RuF5* → RuF4* + F* on Ru(0001) precovered with 7.9 CO/nm², slab cell with a surface area of 1.02 nm² | RPBE//rev-vdW-DF2 | E_a from the adsorbed reactant 0.16 eV | energy of the activated complex relative to the reactant in the gas phase -0.56 eV | ΔE_a,app (covered − clean), with gas-phase reference states 2.00 eV
loss of one H atom from adsorbed CH2CCH to the N/Ti-terminated TiN(100) surface, leaving CHCCH* and H* | RPBE//rev-vdW-DF2 | E_a from the adsorbed reactant 2.01 eV
reaction Al(acac)* → Al* + acac* on Al-terminated NiAl(100), acac: acetylacetonate | optB88-vdW//rev-vdW-DF2 (remark: the same calculation in rev-vdW-DF2 missed its lab check; DFT didn't follow the whole path) | E_a from the adsorbed reactant 0.33 eV
reaction Ru(Me-amd)2(CO)2* → Ru(Me-amd)2(CO)* + CO* on Al-terminated RuAl(100) precovered with 14.9 Al per nm², 1.61 nm² cell, Me-amd: N,N'-dimethylacetamidinate | rev-vdW-DF2 (remark: this method missed its lab check on clean surfaces' barriers; the surface itself rearranges; the saddle has no imaginary mode on a rigid slab; the layer is metastable; an earlier saddle may be higher) | E_a from the adsorbed reactant 0.86 eV
the reaction Hf(NH2)Cp2Cl* → Hf(NH2)Cp2* + Cl* on Hf/N-terminated HfN(100) | rev-vdW-DF2 (remark: this method missed its lab check) | E_a from the adsorbed reactant 0.27 eV
bond-breaking step CH3CH2I* → CH3CHI* + H* on oxygen-precovered molybdenum (110), 10.7 O nm⁻², slab cell with a surface area of 1.12 nm² | optB88-vdW//rev-vdW-DF2 (remark: the same calculation in rev-vdW-DF2 missed its lab check on clean surfaces' barriers; the layer has a lower arrangement that the search missed; the layer rearranges into a higher form than its reference, and a lower one may exist; further bonds break past the saddle) | E_a from the adsorbed reactant 1.29 eV
elementary step N2O* ⟶ N2* + O* on a Rh(111) surface precovered with hexafluoroacetylacetonate at 1.3 nm⁻², 1.57 nm² cell, hfac: hexafluoroacetylacetonate | rev-vdW-DF2 (remark: this method missed its lab check on clean surfaces' barriers) | E_a from the adsorbed reactant 0.09 eV | activation barrier for the back reaction starting from separately adsorbed products 2.75 eV | energy of the activated complex relative to the reactant in the gas phase -0.39 eV
bromine transfer from SiBr3* to the Sc/Si-terminated ScSi(010) surface (c < a < b axis convention) to give SiBr2* and Br* | r²SCAN+rVV10//rev-vdW-DF2 (remark: the same calculation in rev-vdW-DF2 missed its lab check; further bonds break past the saddle) | E_a from the adsorbed reactant 0.04 eV
reaction SiH3Cl* → SiH2Cl* + H* on Si-terminated C54-TiSi2(111) precovered with 3.9 (Cp) per nm², slab cell with a surface area of 1.82 nm² | rev-vdW-DF2 (remark: this method missed its lab check on clean surfaces' barriers; the layer has a lower arrangement that the search missed; the barrier may be too high, as the path starts above the reactants' lowest state; the path may rise further; only an estimate, as no saddle converged) | E_a from the adsorbed reactant 1.05 eV | energy of the activated complex relative to the reactant in the gas phase 0.65 eV
SiBrCl2(ads) → SiCl2(ads) + Br(ads) on tetragonal MoSi2(110) (Mo/Si termination) | rev-vdW-DF2 (remark: this method missed its lab check) | E_a from the adsorbed reactant 0.05 eV
WOCl4* → WCl4* + O* step on Si-terminated t-WSi2(112) at a N(CH3)2 precoverage of 3.2 nm⁻², slab cell with a surface area of 1.24 nm² | r²SCAN+rVV10//rev-vdW-DF2 (remark: the same calculation in rev-vdW-DF2 missed its lab check on clean surfaces' barriers; the barrier may be far too high, as the path may not begin at the reactant's lowest pose; the surface itself rearranges; the path may rise further; only an estimate, as no saddle converged) | E_a from the adsorbed reactant 1.49 eV
the reaction SiHCl3* → SiHCl2* + Cl* on Ni/Si-terminated NiSi(111) precovered with 1.9 acac per nm², 1.54 nm² cell, acac: acetylacetonate | r²SCAN+rVV10//rev-vdW-DF2 (remark: the same calculation in rev-vdW-DF2 missed its lab check on clean surfaces' barriers; the path may rise further; only an estimate, as no saddle converged) | E_a from the adsorbed reactant 0.36 eV | activation barrier for the back reaction starting from separately adsorbed products 1.69 eV | energy of the activated complex relative to the reactant in the gas phase -0.15 eV
reaction Al(acac)I* → AlI* + acac* on Al-terminated Ni2Al3(10-11), acac: acetylacetonate | optB88-vdW//rev-vdW-DF2 (remark: the same calculation in rev-vdW-DF2 missed its lab check) | E_a from the adsorbed reactant 1.09 eV
Si(CH3)2(CHCH2)(ads) → Si(CH3)2(ads) + CH2CH(ads) on Al/Cu-terminated θ CuAl2(101) | rev-vdW-DF2 (remark: this method missed its lab check) | E_a from the adsorbed reactant 0.47 eV
loss of one Cl atom from adsorbed SiCl3F to the Si/Ti-terminated Ti5Si3(0001) surface, leaving SiCl2F* and Cl* | rev-vdW-DF2 (remark: this method missed its lab check; the program warned about an electronic state; the barrier may be too low, as DFT didn't follow the whole path) | E_a from the adsorbed reactant 0.01 eV | energy of the activated complex relative to the reactant in the gas phase -2.38 eV
elementary step PtF5* + * → PtF4* + F* on Pt(111) | optB88-vdW//rev-vdW-DF2 (remark: the same calculation in rev-vdW-DF2 missed its lab check) | E_a from the adsorbed reactant 0.52 eV